Within HSE06, a neutral Rh vacancy in ZrRhAl5 in P4/mmm (28-atom cell, from the pure elements) (remark: doubtful: it includes the strain energy of another functional's geometry) is found to have a formation enthalpy of 4.0 eV.